DFT results

Compound; Space group; System; Theory; Remark; Result; experiment
tetragonal ordered CoGa₀.₅Al₀.₅; P4/mmm; +3% axial strain along [110] at fixed cross-section; DFT-r2SCAN; -; "density of states within about 0.2 eV of the Fermi energy 0.482 states/eV per atom; average Fermi velocity 2.399 10⁵ m/s"; -
rhombohedral Hf2 S6 Zr1; R-3; biaxially strained by +1% in the (0001) plane; DFT (LDA); -; calculated VBM–CBM gap 0.69 eV; -
trigonal C2 Si1 Ta1; P3m1; -4.5% uniaxial deformation along [11-20]; DFT (LDA); -; avg. transverse strain εT 0.995 %; -
orthorhombic Fe1 Ge2 Zr1; Immm; -; DFT-PBE; -; "lattice constant a 5.292 Å; unit-cell parameter b 8.020 Å; cell length c 17.74 Å"; -
zinc-blende CdTe; F-43m; -1% biaxial strain in the (110) plane; GW (G₀W₀@PBE); -; calculated lowest direct band-gap energy E_dir 1.451 eV; unstrained CdTe (F-43m): band gap = 1.56 eV (0 K)
rhombohedral Bi1 Fe1 La1 O6 Sc1; R3; biaxially strained by +1.6% in the (0001) plane; DFT-PBEsol; doubtful; electron effective mass 4.38 m_0; -
Mo2Se3Te; P3m1; -3% biaxial strain in the (0001) plane, other dimensions held; PBE+D3(BJ); -; "mean NN distance 2.543 Å; shortest Te nearest-neighbour distance 2.691 Å; first-shell Te bond distance (max.) 2.691 Å"; -
hexagonal La₂O₃; P-3m1; ε_biax = +3% in the (0001) plane, all other strains zero; DFT (LDA); -; calculated lowest direct band-gap energy E_dir 3.844 eV; La2O3 (C-form, Ia-3): optical gap = 5.6 eV (film, onset of strong absorption, UV absorption edge)
rhombohedral Bi1 Sb1 Te3; R3m; -; MACE-MPA-0 (machine-learned potential); doubtful: it includes the strain energy of another functional's geometry; formation energy per atom -0.21 eV/atom; -
rhombohedral C5 Si4 Ti2; R-3m; in the Zr₂Si₄C₅ lattice; DFT-r2SCAN; -; density of states within about 0.4 eV of the Fermi energy 0.261 states/eV per atom; -
trigonal Nb1 S1 Se1; P3m1; -; GFN1-xTB (tight binding); -; density of states within about 0.4 eV of the Fermi energy 1.035 states/eV per atom; -
VMoN2; P-3m1; +1.2% biaxial strain in the (0001) plane; DFT-PBEsol; -; lattice strain Δd/d0 of the (0001) planes -0.552 %; -
hexagonal N3 V1 W2; P-6; in the Ta₂VN₃ lattice; optB88-vdW; doubtful; "spin polarization ratio near the Fermi energy 36.11 %; maximum local spin moment 0.686 μ_B"; -
rhombohedral Ge1 Mg1 N2; R3m; -; DFT-PBEsol; -; "lattice constant a 3.200 Å; cell length c 16.20 Å; mass density 4.334 g/cm^3; mean NN distance 1.876 Å; shortest Mg nearest-neighbour distance 1.992 Å; first-shell Mg bond distance (max.) 2.142 Å"; Ge1 Mg1 N2 (Pna21): density = 4.41 g/cm³ (X-ray density, X-ray powder diffraction)
trigonal Au1 Bi1 S2; P3m1; -; PET-OMat-S (machine-learned potential); -; volume per atom 28.6 A^3/atom; -
tetragonal Si3 Sr5; I4/mcm; ε_biax = +1.5% in the (001) plane, all other strains zero; DFT-PBE; -; "ΔE vs. the undeformed cell 3.837 meV/atom; average in-plane stress (tensile positive) 1.154 GPa"; -
hexagonal Ba1 Cl6 Sr2; P-6; biaxially strained by -1.5% in the (0001) plane; DFT-r2SCAN; -; "ΔE vs. the undeformed cell 3.072 meV/atom; average in-plane stress (tensile positive) -1.160 GPa"; -
B32 LiAl; -; -; DFT-PBE; -; "density of states within about 0.2 eV of the Fermi energy 0.178 states/eV per atom; average Fermi velocity 5.522 10⁵ m/s"; -
tetragonal B1 C1 Fe1 Y1; P4mm; -; MACE-MPA-0 (machine-learned potential); -; formation energy per atom -0.23 eV/atom; -
cubic ordered NaIn₀.₅Ga₀.₅; F-43m; -; PBEsol+D3(BJ); -; volume per atom 20.6 A^3/atom; -
monoclinic ordered Hf₀.₂₅Ti₀.₇₅O₂; C2/m; biaxially strained by +3% in the (100) plane; MACE-MPA-0+D3(BJ) (machine-learned potential); -; volume per atom 11.2 A^3/atom; -
Ga2SeS; P-6m2; -2.4% biaxial strain in the (0001) plane; HSE06@PBE; -; calculated VBM–CBM gap 2.29 eV; -
tetragonal Co3 Mn2 Ni3; P-4m2; +2% axial strain along [001] at fixed cross-section; MACE-MPA-0 (machine-learned potential); -; "ΔE vs. the undeformed cell 3.845 meV/atom; uniaxial tensile stress (negative in compression) 5.329 GPa"; -
tetragonal ordered PbSi₁.₅Ge₂.₅; I-4m2; -; PET-MAD-S 1.6 (machine-learned potential); -; "shear modulus (VRH average) 31.48 GPa; isotropic Young's modulus in the Voigt–Reuss–Hill (VRH) scheme 80.62 GPa; C11 107.3 GPa; C12 33.10 GPa; C13 44.96 GPa; C33 90.48 GPa"; -